Calculated properties

According to HSE06 (partly with r²SCAN force constants) + T-matrix and Boltzmann transport, Zn on the B site in zinc-blende boron arsenide (-1 charge state, excluding phonon scattering by free carriers) (remark: the same calculation in r2SCAN missed its lab check on dopants that give free carriers) has a kL (300 K, defect conc. 1e17 cm⁻³) of 1590 W m⁻¹ K⁻¹, a phononic thermal conductivity at 300 K with 1 × 10¹⁸ defects per cubic centimeter of 1310 W m⁻¹ K⁻¹, a 300 K lattice thermal conductivity at a defect density of 1E19 cm-3 of 580 W m⁻¹ K⁻¹, a lattice thermal conductivity at 300 K for a defect concentration of 1 × 10²⁰ cm⁻³ of 163 W m⁻¹ K⁻¹ and a phonon heat conductivity for 1 × 10²¹ defects per cubic centimeter at 300 K of 57.3 W m⁻¹ K⁻¹.
At the r²SCAN + T-matrix and Boltzmann transport level, C on the N site in wurtzite aluminum nitride [P63mc, No. 186] (charge state -1, free-carrier scattering neglected, defect concentration 1 × 10²⁰ cm⁻³, directionally averaged) (remark: this method missed its lab check on dopants that give free carriers; the defect's scattering is probably a little low; the change in the bonds probably reaches beyond the atoms calculated) shows a phonon thermal conductivity kph at 300 K for a Casimir length of 20 nm of 35.0 W m⁻¹ K⁻¹, a phonon thermal conductivity kph at 300 K for a Casimir length of 100 nm of 92.9 W m⁻¹ K⁻¹ and a phonon thermal conductivity kph at 300 K for a Casimir length of 1000 nm of 197 W m⁻¹ K⁻¹.
According to r²SCAN + T-matrix and Boltzmann transport, As on the Al site in α-alumina (q = -2, As displaced from the lattice site, without electron-phonon scattering, isotropic average) (remark: this method missed its lab check on dopants that give free carriers; the defect's scattering is probably a little low) has a kL (300 K, defect conc. 1e17 cm⁻³) of 39.5 W m⁻¹ K⁻¹, a phononic thermal conductivity at 300 K with 1 × 10¹⁸ defects per cubic centimeter of 39.2 W m⁻¹ K⁻¹, a 300 K lattice thermal conductivity at a defect density of 1E19 cm-3 of 36.7 W m⁻¹ K⁻¹, a lattice thermal conductivity at 300 K for a defect concentration of 1 × 10²⁰ cm⁻³ of 25.6 W m⁻¹ K⁻¹ and a phonon heat conductivity for 1 × 10²¹ defects per cubic centimeter at 300 K of 11.8 W m⁻¹ K⁻¹.
According to HSE06 (partly with r²SCAN force constants) + T-matrix and Boltzmann transport, Al on In's site in wurtzite InN [P63mc] (neutral, 1e20 defects/cm³) (remark: the same calculation in r2SCAN missed its lab check) has a lattice thermal conductivity perpendicular to the c axis at 300 K of 71.3 W m⁻¹ K⁻¹ and a c-axis lattice thermal conductivity κL at 300 K of 74.7 W m⁻¹ K⁻¹.
At the r²SCAN + T-matrix and Boltzmann transport level, Cd on Si's site in 4H-SiC [P63mc] (4H polytype, hexagonal (h) Si site, charge -2, no free-carrier scattering, 1e20 defects/cm³, averaged over directions) (remark: this method missed its lab check on dopants that give free carriers; the defect's scattering is probably a little low) shows a lattice thermal conductivity at 300 K with defect scattering from force-constant changes only of 279 W m⁻¹ K⁻¹.
At the PBEsol (partly with r²SCAN force constants) + T-matrix and Boltzmann transport level, interstitial F in zinc-blende indium phosphide (charge state -1, free-carrier scattering neglected, defect concentration 1 × 10²⁰ cm⁻³) (remark: the same calculation in r2SCAN missed its lab check on dopants that give free carriers; the defect's scattering is probably a little low) shows a lattice thermal conductivity at 300 K with defect scattering from force-constant changes only (defect mass neglected) of 30.7 W m⁻¹ K⁻¹.
At the r²SCAN + T-matrix and Boltzmann transport level, Ge on the Mg site in rock-salt magnesium oxide (+2 charge state, excluding phonon scattering by free carriers) (remark: this method missed its lab check on dopants that give free carriers; the defect's scattering is probably a little low) shows a kL (300 K, defect conc. 1e17 cm⁻³) of 53.8 W m⁻¹ K⁻¹, a phononic thermal conductivity at 300 K with 1 × 10¹⁸ defects per cubic centimeter of 53.6 W m⁻¹ K⁻¹, a 300 K lattice thermal conductivity at a defect density of 1E19 cm-3 of 52.1 W m⁻¹ K⁻¹, a lattice thermal conductivity at 300 K for a defect concentration of 1 × 10²⁰ cm⁻³ of 42.3 W m⁻¹ K⁻¹ and a phonon heat conductivity for 1 × 10²¹ defects per cubic centimeter at 300 K of 22.0 W m⁻¹ K⁻¹.
According to HSE06 (partly with r²SCAN force constants) + T-matrix and Boltzmann transport, W on Al's site in zinc-blende AlP [F-43m] (charge +1, 2 unpaired electrons, no free-carrier scattering, 1e20 defects/cm³) (remark: the same calculation in r2SCAN missed its lab check on dopants that give free carriers; leaves out scattering by the defect's spin or reorientation) has a κ_lat at 300 K with the defects modeled as pure mass disorder of 40.1 W m⁻¹ K⁻¹.
According to PBEsol (partly with r²SCAN force constants) + T-matrix and Boltzmann transport, Cl on the P site in zinc-blende gallium phosphide [F-43m, No. 216] (+2 charge state, excluding phonon scattering by free carriers) (remark: the same calculation in r2SCAN missed its lab check on dopants that give free carriers; the defect's scattering is probably a little low) has a kL (300 K, defect conc. 1e17 cm⁻³) of 96.3 W m⁻¹ K⁻¹, a phononic thermal conductivity at 300 K with 1 × 10¹⁸ defects per cubic centimeter of 91.2 W m⁻¹ K⁻¹, a 300 K lattice thermal conductivity at a defect density of 1E19 cm-3 of 69.1 W m⁻¹ K⁻¹, a lattice thermal conductivity at 300 K for a defect concentration of 1 × 10²⁰ cm⁻³ of 35.4 W m⁻¹ K⁻¹ and a phonon heat conductivity for 1 × 10²¹ defects per cubic centimeter at 300 K of 14.5 W m⁻¹ K⁻¹.
According to HSE06 (partly with r²SCAN force constants) + T-matrix and Boltzmann transport, Se on the N site in beta-silicon nitride (N 2c site on the threefold axis, +1 charge state, free-carrier scattering neglected, defect concentration 1 × 10²⁰ cm⁻³) (remark: the same calculation in r2SCAN missed its lab check on dopants that give free carriers; the defect's scattering is probably a little low; this method makes the pure crystal's conductivity far too high) has a lattice thermal conductivity perpendicular to the c axis at 300 K of 63.5 W m⁻¹ K⁻¹ and a c-axis lattice thermal conductivity κL at 300 K of 131 W m⁻¹ K⁻¹.
According to r²SCAN + T-matrix and Boltzmann transport, H on the As site in zinc-blende gallium arsenide [F-43m, No. 216] (q = -2, H relaxed off-site to a vacancy–interstitial-like geometry, no electron–phonon scattering, defect density 1e20 cm⁻³) (remark: this method missed its lab check on dopants that give free carriers; the defect's scattering is probably a little low; may not be converged in the phonon mesh; rough, as an atom is too loosely held to be harmonic) has a lattice thermal conductivity at 300 K with defect scattering from force-constant changes only of 10.4 W m⁻¹ K⁻¹.
According to PBEsol (partly with r²SCAN force constants) + T-matrix and Boltzmann transport, Li on the Al site in zinc-blende aluminum arsenide (charge state -2, free-carrier scattering neglected, defect concentration 1 × 10²⁰ cm⁻³) (remark: the same calculation in r2SCAN missed its lab check on dopants that give free carriers; the change in the bonds probably reaches beyond the atoms calculated) has a κ_lat at 300 K with the defects modeled as pure mass disorder of 64.3 W m⁻¹ K⁻¹.
At the r²SCAN + T-matrix and Boltzmann transport level, interstitial Li in zinc-blende boron phosphide [F-43m, No. 216] (charge state +1, free-carrier scattering neglected, defect concentration 1 × 10²⁰ cm⁻³) (remark: this method missed its lab check on dopants that give free carriers) shows a lattice thermal conductivity at 300 K with defect scattering from force-constant changes only (defect mass neglected) of 376 W m⁻¹ K⁻¹.
At the HSE06 (partly with r²SCAN force constants) + T-matrix and Boltzmann transport level, Zr on the In site in indium gallium zinc oxide (ZnInGaO4) [R3m, No. 160] (ordered structure, charge state +1, phonon-carrier scattering neglected, defect concentration 1×10²⁰ cm⁻³, directionally averaged) (remark: the same calculation in r2SCAN missed its lab check on dopants that give free carriers; the change in the bonds probably reaches beyond the atoms calculated; the real, disordered material conducts heat much less well) shows a κ_lat at 300 K with the defects modeled as pure mass disorder of 25.2 W m⁻¹ K⁻¹.
At the r²SCAN + T-matrix and Boltzmann transport level, P on the B site in boron nitride (BN) [F-43m, No. 216] (neutral, defect concentration 1 × 10²⁰ cm⁻³) (remark: this method missed its lab check) shows a phonon thermal conductivity kph at 300 K for a Casimir length of 20 nm of 53.1 W m⁻¹ K⁻¹, a phonon thermal conductivity kph at 300 K for a Casimir length of 100 nm of 120 W m⁻¹ K⁻¹ and a phonon thermal conductivity kph at 300 K for a Casimir length of 1000 nm of 214 W m⁻¹ K⁻¹.
At the HSE06 (partly with r²SCAN force constants) + T-matrix and Boltzmann transport level, Rh on the Ga site in wurtzite gallium nitride [P63mc, No. 186] (charge state +2, free-carrier scattering neglected, defect concentration 1 × 10²⁰ cm⁻³) (remark: the same calculation in r2SCAN missed its lab check on dopants that give free carriers; the defect's scattering is probably a little low; from a small supercell, whose images affect the defect strongly) shows a lattice thermal conductivity perpendicular to the c axis at 300 K of 140 W m⁻¹ K⁻¹ and a c-axis lattice thermal conductivity κL at 300 K of 127 W m⁻¹ K⁻¹.
According to r²SCAN + T-matrix and Boltzmann transport, Be on Zn's site in zinc-blende ZnSe [F-43m] (neutral, 1e20 defects/cm³) (remark: this method missed its lab check; a lower structure may have been missed; this charge state may not be the stable one) has a phonon thermal conductivity kph at 300 K for a Casimir length of 20 nm of 3.74 W m⁻¹ K⁻¹, a phonon thermal conductivity kph at 300 K for a Casimir length of 100 nm of 7.21 W m⁻¹ K⁻¹ and a phonon thermal conductivity kph at 300 K for a Casimir length of 1000 nm of 12.0 W m⁻¹ K⁻¹.
At the PBEsol (partly with r²SCAN force constants) + T-matrix and Boltzmann transport level, P on the O site in wurtzite beryllium oxide (neutral defect, S = 1/2, concentration 1 × 10²⁰ cm⁻³, directionally averaged) (remark: the same calculation in r2SCAN missed its lab check; leaves out scattering by the defect's spin or reorientation; the change in the bonds probably reaches beyond the atoms calculated; from a small supercell, whose images affect the defect strongly; rough, as an atom is too loosely held to be harmonic) shows a phonon thermal conductivity kph at 300 K for a Casimir length of 20 nm of 39.8 W m⁻¹ K⁻¹, a phonon thermal conductivity kph at 300 K for a Casimir length of 100 nm of 77.4 W m⁻¹ K⁻¹ and a phonon thermal conductivity kph at 300 K for a Casimir length of 1000 nm of 109 W m⁻¹ K⁻¹.
At the r²SCAN + T-matrix and Boltzmann transport level, Sb on Zr's site in monoclinic ZrO2 [P21/c] (charge +1, no free-carrier scattering, 1e20 defects/cm³, averaged over directions) (remark: this method missed its lab check on dopants that give free carriers; the defect's scattering is probably a little low; the host's anharmonic force constants fit less well than usual) shows a phonon thermal conductivity kph at 300 K for a Casimir length of 20 nm of 4.72 W m⁻¹ K⁻¹, a phonon thermal conductivity kph at 300 K for a Casimir length of 100 nm of 6.51 W m⁻¹ K⁻¹ and a phonon thermal conductivity kph at 300 K for a Casimir length of 1000 nm of 8.21 W m⁻¹ K⁻¹.
At the r²SCAN + T-matrix and Boltzmann transport level, Si at a substitutional site in cubic diamond (carbon) (neutral charge state) (remark: this method missed its lab check) shows a kL (300 K, defect conc. 1e17 cm⁻³) of 2330 W m⁻¹ K⁻¹, a phononic thermal conductivity at 300 K with 1 × 10¹⁸ defects per cubic centimeter of 2240 W m⁻¹ K⁻¹, a 300 K lattice thermal conductivity at a defect density of 1E19 cm-3 of 1760 W m⁻¹ K⁻¹, a lattice thermal conductivity at 300 K for a defect concentration of 1 × 10²⁰ cm⁻³ of 925 W m⁻¹ K⁻¹ and a phonon heat conductivity for 1 × 10²¹ defects per cubic centimeter at 300 K of 390 W m⁻¹ K⁻¹.
At the r²SCAN + T-matrix and Boltzmann transport level, P on Ga's site in α-Ga2O3 [R-3c] (charge +2, no free-carrier scattering, averaged over directions) (remark: this method missed its lab check on dopants that give free carriers; the defect's scattering is probably a little low) shows a kL (300 K, defect conc. 1e17 cm⁻³) of 16.3 W m⁻¹ K⁻¹, a phononic thermal conductivity at 300 K with 1 × 10¹⁸ defects per cubic centimeter of 16.3 W m⁻¹ K⁻¹, a 300 K lattice thermal conductivity at a defect density of 1E19 cm-3 of 16.2 W m⁻¹ K⁻¹, a lattice thermal conductivity at 300 K for a defect concentration of 1 × 10²⁰ cm⁻³ of 15.0 W m⁻¹ K⁻¹ and a phonon heat conductivity for 1 × 10²¹ defects per cubic centimeter at 300 K of 10.3 W m⁻¹ K⁻¹.
At the r²SCAN + T-matrix and Boltzmann transport level, B on the In site in zinc-blende indium arsenide [F-43m, No. 216] (neutral, defect concentration 1 × 10²⁰ cm⁻³) (remark: this method missed its lab check; the host's gap nearly or wholly closes in this functional) shows a phonon thermal conductivity kph at 300 K for a Casimir length of 20 nm of 2.60 W m⁻¹ K⁻¹, a phonon thermal conductivity kph at 300 K for a Casimir length of 100 nm of 5.11 W m⁻¹ K⁻¹ and a phonon thermal conductivity kph at 300 K for a Casimir length of 1000 nm of 9.79 W m⁻¹ K⁻¹.
According to PBEsol (partly with r²SCAN force constants) + T-matrix and Boltzmann transport, As on the O site in m-hafnium oxide (3-fold O site, q = -1, As relaxed off-site, no phonon-carrier scattering, isotropic average) (remark: the same calculation in r2SCAN missed its lab check on dopants that give free carriers; the defect's scattering is probably a little low; the host's anharmonic force constants fit less well than usual) has a kL (300 K, defect conc. 1e17 cm⁻³) of 13.1 W m⁻¹ K⁻¹, a phononic thermal conductivity at 300 K with 1 × 10¹⁸ defects per cubic centimeter of 13.1 W m⁻¹ K⁻¹, a 300 K lattice thermal conductivity at a defect density of 1E19 cm-3 of 12.5 W m⁻¹ K⁻¹, a lattice thermal conductivity at 300 K for a defect concentration of 1 × 10²⁰ cm⁻³ of 9.55 W m⁻¹ K⁻¹ and a phonon heat conductivity for 1 × 10²¹ defects per cubic centimeter at 300 K of 4.66 W m⁻¹ K⁻¹.
At the r²SCAN + T-matrix and Boltzmann transport level, Cu on Si's site in diamond cubic Si [Fd-3m] (charge -1, no free-carrier scattering) (remark: this method missed its lab check on dopants that give free carriers; rough, as it's largely extrapolated to long waves; rough, as its electronic state depends on the k-points; sensitive to a small gap between the defect's levels) shows a phonon heat conductivity for 1 × 10²¹ defects per cubic centimeter at 300 K of 15.8 W m⁻¹ K⁻¹.
According to r²SCAN + T-matrix and Boltzmann transport, Y on the Sn site in cassiterite (tin dioxide) (charge state -1, free-carrier scattering neglected, defect concentration 1 × 10²⁰ cm⁻³) (remark: this method missed its lab check on dopants that give free carriers; the defect's scattering is probably a little low) has a lattice thermal conductivity perpendicular to the c axis at 300 K of 34.6 W m⁻¹ K⁻¹ and a c-axis lattice thermal conductivity κL at 300 K of 51.1 W m⁻¹ K⁻¹.
At the r²SCAN + T-matrix and Boltzmann transport level, Fe on the Zn site in wurtzite zinc oxide [P63mc, No. 186] (orientation-averaged, defect charge +1, spin moment 5 μB, concentration 1·10²⁰ cm⁻³, neglecting scattering by free electrons and holes) (remark: this method missed its lab check on dopants that give free carriers; leaves out scattering by the defect's spin or reorientation) shows a κ_lat at 300 K with the defects modeled as pure mass disorder of 47.8 W m⁻¹ K⁻¹.
At the HSE06 (partly with r²SCAN force constants) + T-matrix and Boltzmann transport level, Er on the Si site in zinc-blende GeSi [F-43m, No. 216] (ordered structure, charge state +1, off-center Er, free-carrier scattering neglected) (remark: the same calculation in r2SCAN missed its lab check on dopants that give free carriers; rough, as its electronic state depends on the k-points; the real, disordered material conducts heat much less well) shows a kL (300 K, defect conc. 1e17 cm⁻³) of 130 W m⁻¹ K⁻¹, a phononic thermal conductivity at 300 K with 1 × 10¹⁸ defects per cubic centimeter of 113 W m⁻¹ K⁻¹, a 300 K lattice thermal conductivity at a defect density of 1E19 cm-3 of 70.1 W m⁻¹ K⁻¹ and a lattice thermal conductivity at 300 K for a defect concentration of 1 × 10²⁰ cm⁻³ of 26.0 W m⁻¹ K⁻¹.
At the PBEsol (partly with r²SCAN force constants) + T-matrix and Boltzmann transport level, interstitial Si in alpha-germanium (neutral charge state) (remark: the same calculation in r2SCAN missed its lab check; from a small supercell, whose images affect the defect strongly; the host's gap nearly or wholly closes in this functional) shows a kL (300 K, defect conc. 1e17 cm⁻³) of 49.8 W m⁻¹ K⁻¹, a phononic thermal conductivity at 300 K with 1 × 10¹⁸ defects per cubic centimeter of 49.1 W m⁻¹ K⁻¹, a 300 K lattice thermal conductivity at a defect density of 1E19 cm-3 of 43.9 W m⁻¹ K⁻¹, a lattice thermal conductivity at 300 K for a defect concentration of 1 × 10²⁰ cm⁻³ of 27.7 W m⁻¹ K⁻¹ and a phonon heat conductivity for 1 × 10²¹ defects per cubic centimeter at 300 K of 11.0 W m⁻¹ K⁻¹.